Computed values

Task: estimate the PBEsol result for interstitial C next to a vacancy of Zr in ZrSi2 (space group Cmcm) (remark: not checked against measurements).
Answer: formation energy relative to the most stable C site in the extreme Zr-rich limit, where a native defect has zero formation energy 4.27 eV, formation energy relative to the most stable C site in the extreme Si-rich limit, where a native defect has zero formation energy 0.00 eV and defect formation energy relative to the lowest-energy C site, with chemical potentials halfway between their extremes 1.53 eV

Task: estimate the PBEsol result for a Sc vacancy next to an interstitial C atom in scandium trialuminide (space group Pm-3m, cubic) (remark: not checked against measurements; probably only metastable against splitting into two defects).
Answer: formation energy relative to the most stable C site in the extreme Al-rich limit, where a native defect has zero formation energy 0.24 eV, formation energy relative to the most stable C site in the extreme Sc-rich limit, where a native defect has zero formation energy 2.77 eV and defect formation energy relative to the lowest-energy C site, with chemical potentials halfway between their extremes 1.51 eV

Q: What does r2SCAN give for a vacancy next to an interstitial C atom in iridium (space group Fm-3m, cubic) (remark: not checked against measurements)?
A: The defect formation energy relative to the lowest-energy C site is 0.40 eV.

Q: What does PBEsol give for interstitial C next to a vacancy of Rh in Rh2Si (space group Pnma) (vacancy on the 4c Rh site whose nearest neighbor is Si at 2.47 Å) (remark: not checked against measurements)?
A: The formation energy relative to the most stable C site in the extreme Rh-rich limit, where a native defect has zero formation energy is 3.02 eV, the formation energy relative to the most stable C site in the extreme Si-rich limit, where a native defect has zero formation energy is 0.00 eV and the defect formation energy relative to the lowest-energy C site, with chemical potentials halfway between their extremes is 0.95 eV.